DFT results

Within GGA-PBE, the (001) facet of zabuyelite (lithium carbonate) (C2/c) (5.6 Å thick film) (remark: doubtful: it includes the strain energy of another functional's geometry) is found to have a γ_surf of 0.18 J/m^2.

Within GGA-PBEsol, zinc-blende indium arsenide(110) surface (F-43m) (12.9 Å thick film) is found to have a γ_surf of 0.54 J/m^2. As measured, it has a surface energy of 0.43 J/m² (single crystal, (110) face, indentation).

Ru3Fe(0001) surface (P63/mmc) (10.4 Å thick film) was studied in r²SCAN (remark: doubtful: it includes the strain energy of another functional's geometry), where its γ_surf equals 2.82 J/m^2.

Within GGA-PBEsol, the (100) surface of WTiO4 (Pmma) (3.9 Å film) is found to have a γ_surf of 0.72 J/m^2.